First-principles data

Calculations on diarsenic trioxide (No. 159) (at 2.5 GPa) with BLYP yield a calculated E_g of 2.7 eV. When As2O3 (phase not stated) at ambient pressure is measured, the band gap is 4.0 eV.
With GGA-PBEsol, we obtain for ScW2B6 (No. 191) a G_VRH of 195.0 GPa, a Young's modulus (Voigt–Reuss–Hill average) of 480.5 GPa, a C11 of 599.2 GPa, a C12 of 126.1 GPa, a C13 of 215.2 GPa and a C33 of 395.7 GPa.
Calculations on zinc-blende cobalt mononitride (at 12 GPa) with vdW-DF (remark: without LO-TO splitting) yield a highest phonon wavenumber at q = 0 (without LO–TO splitting) of 621 cm^-1.
Calculations on MgYAu4 (F-43m) with PET-OMat-S (machine-learned potential) yield a bulk modulus K of 100 GPa.
Calculations on half-Heusler sodium zinc antimonide (No. 216) with DFT-LDA yield a wavenumber of the lowest-lying optical phonon at the Brillouin zone centre (negative if imaginary) of 159.9 cm^-1.
With r²SCAN, we obtain for Ca3IrAl3Si2 (No. 189) a ρ_ph(300 K) in the ab plane of 45.58 micro-ohm cm, a c-axis ρ_e-ph at 300 K of 90.56 micro-ohm cm, a dimensionless electron–phonon coupling λ_el-ph of 0.693 and a conduction-electron mean free path at 300 K of 3.771 nm.
Calculations on In3Ga2P4As (Imm2) (-1.5% biaxial strain in the (001) plane) with r²SCAN yield an atomic volume of 24 Å3/atom.
With r²SCAN, we obtain for titanite-type CaGe2O5 (No. 15) (uniaxial [010] strain of -1%) a wavenumber of the lowest-lying optical phonon at the Brillouin zone centre (negative if imaginary) of 84.14 cm^-1, an average electronic part of the relative permittivity of 3.527 and a directionally averaged long-wavelength refractive index of 1.878.
Calculations on BaGeF6 (R-3) with r²SCAN yield a C44 of 15.42 GPa.
Calculations on K2Li2SnTe4 (No. 42) with GGA-PBEsol (remark: doubtful) yield an average electronic part of the relative permittivity of 6.944 and a directionally averaged long-wavelength refractive index of 2.635.
With GAM, we obtain for Lu2In (No. 194) an atomic volume of 28 Å3/atom.
Calculations on LaCuIn3 (I4mm) with r2SCAN+SOC yield a formation energy of -0.5 eV atom⁻¹.
With r2SCAN-L, we obtain for Ca2MgTe3 (No. 9) a formation energy of -1.4 eV atom⁻¹.
Calculations on Ta4Zr2C3 (No. 156) with r²SCAN yield a density of 11.77 g/cc, a nearest-neighbor distance averaged over all atoms of 2.218 Å, a lattice parameter a of 3.166 Å, a cell length c of 15.31 Å and an average of the 3 shortest interatomic distances from the Zr site of 2.304 Å.
With r2SCAN+D3(BJ)-ATM, we obtain for YIn5O9 (No. 8) a harmonic mean of the directional hole effective masses of 1.309 m_e.
With PBEsol+U, we obtain for Fr2MoOI5 (No. 107) (-4.5% axial strain along [110] at fixed cross-section) (remark: not the ground state) a calculated E_g of 1.5 eV.